Simulation summary

Crystal	Space group	Case	Functional	Result
Ga4 O10 Sc3	R-3m	spin-orbit: if heavy	phonons alone in r²SCAN, at 300 K	phonon-limited resistivity at 300 K in r2SCAN, with any correction for spin-orbit coupling 85.15 μΩ cm; mean free path of electrons at 300 K in r2SCAN, with any correction for spin-orbit coupling 6.4 nm
Cu3 K2 Se3	Cmc21	(110) facet	r²SCAN+rVV10	work function 3.7 eV